Simulation summary

Calculations on a (101) slab of Al4Rh5Zr (about 9 Å thick (on the ordered crystal's own axes)) with DFT (r2SCAN) yield a density of states within about 0.2 eV of the Fermi level of 0.391 states/eV per atom.
Calculations on the (110) surface plane of ζ-Fe2N-type CV2 (3.5 Å film) with DFT (PBEsol) yield a density of states within about 0.2 eV of the Fermi level of 0.883 states/eV per atom.
With SG4, we obtain for a (11-20) slab of Pd2SbY (about 11 Å thick (on the ordered crystal's own axes), with Ag for the outermost Pd) a density of states within about 0.2 eV of the Fermi level of 0.500 states/eV per atom.
Calculations on a two-dimensional structure of monoclinic Se10Ta4W (Cm, #8) (2 layers) with MS-B86bl yield a density of states within about 0.2 eV of the Fermi level of 0.483 states/eV per atom.
With WC, we obtain for tetragonal HfSiTi (P4/nmm, #129) a density of states within about 0.2 eV of the Fermi level of 0.821 states/eV per atom.
With DFT (r2SCAN), we obtain for the (110) surface of Ti5RhCo4 (P4/mmm) (8.3 Å film) (remark: doubtful) a density of states within about 0.2 eV of the Fermi level of 0.614 states/eV per atom, a spin polarisation near the Fermi level of 30.06 % and a largest spin moment on one atom of 1.357 μB.
Calculations on CaMgAuAl (C2/m) with DFT (PBEsol) yield a density of states within about 0.2 eV of the Fermi level of 0.439 states/eV per atom.
Calculations on V2CGe (P63/mmc) with GAM yield a density of states within about 0.2 eV of the Fermi level of 0.659 states/eV per atom.
With hybrid DFT (HSE06), we obtain for tetragonal AlIr2W (P4/mmm, #123) a density of states within about 0.2 eV of the Fermi level of 0.173 states/eV per atom and a mean Fermi velocity of 10.86 10⁵ m/s.
Calculations on the (110) surface plane of tetragonal AgCu3 (P4/mmm, #123) (9.5 Å film) with r2SCAN+SOC yield a density of states within about 0.2 eV of the Fermi level of 0.294 states/eV per atom.
Calculations on tetragonal HfNb5Ta4 (P4/mmm, #123) with HISS yield a density of states within about 0.2 eV of the Fermi level of 1.156 states/eV per atom.
With r2SCAN+SOC, we obtain for tetragonal Co2Fe3 (I4/mmm, #139) a density of states within about 0.2 eV of the Fermi level of 0.422 states/eV per atom, a largest spin moment on one atom of 2.965 μB and a largest orbital moment on one atom, in size of 0.059 μB.
Calculations on the (101) surface plane of tetragonal BaGe2Rh2 (I4/mmm, #139) (7.9 Å film) with DFT (r2SCAN) yield a density of states within about 0.2 eV of the Fermi level of 0.655 states/eV per atom.
With DFT (r2SCAN), we obtain for hexagonal NbPdSi (P-62m, #189) a density of states within about 0.2 eV of the Fermi level of 0.818 states/eV per atom.
With DFT (r2SCAN), we obtain for a (100) slab of CoIr4Ru4 (about 8 Å thick (on the ordered crystal's own axes), with Rh for the outermost Ir) a density of states within about 0.2 eV of the Fermi level of 1.145 states/eV per atom, a spin polarisation near the Fermi level of -13.67 % and a largest spin moment on one atom of 1.876 μB.
With DFT (PBEsol), we obtain for the (100) surface of NbPd (C2/m) (18.1 Å film) a density of states within about 0.2 eV of the Fermi level of 0.893 states/eV per atom.
Calculations on the (100) surface of Fe3Ir (Pmmn) (8.0 Å film) with DFT (r2SCAN) yield a density of states within about 0.2 eV of the Fermi level of 0.802 states/eV per atom, a spin polarisation near the Fermi level of -52.60 % and a largest spin moment on one atom of 3.200 μB.
Calculations on a (100) film of YFe4Ge2 (about 7 Å thick) with AM05 yield a density of states within about 0.2 eV of the Fermi level of 0.988 states/eV per atom, a spin polarisation near the Fermi level of -17.81 % and a largest spin moment on one atom of 1.994 μB.
Calculations on the (100) surface plane of orthorhombic Nb2Ru5Ta (Pbam, #55) (8.1 Å film) with r2SCAN+SOC yield a density of states within about 0.2 eV of the Fermi level of 0.756 states/eV per atom.
Calculations on the (100) surface of Pd13Ni2 (P-1) (9.3 Å film) with DFT (r2SCAN) yield a density of states within about 0.2 eV of the Fermi level of 1.050 states/eV per atom, a spin polarisation near the Fermi level of -58.39 % and a largest spin moment on one atom of 1.285 μB.
Calculations on the (110) surface plane of tetragonal PdRh3 (P4/mmm, #123) (5.7 Å film) with HISS yield a density of states within about 0.2 eV of the Fermi level of 0.747 states/eV per atom.
With DFT (r2SCAN), we obtain for the (100) surface plane of tetragonal GaRhSr (P4/nmm, #129) (4.4 Å film) (remark: doubtful) a density of states within about 0.2 eV of the Fermi level of 0.645 states/eV per atom.
With r2SCAN+rVV10, we obtain for the (10-10) surface plane of hexagonal PdSn (P6_3/mmc, #194) (7.1 Å film) a density of states within about 0.2 eV of the Fermi level of 0.438 states/eV per atom.
Calculations on the (001) surface plane of tetragonal Ir8Pd (I4/mmm, #139) (3.8 Å film) with DFT (PBEsol) yield a density of states within about 0.2 eV of the Fermi level of 1.850 states/eV per atom.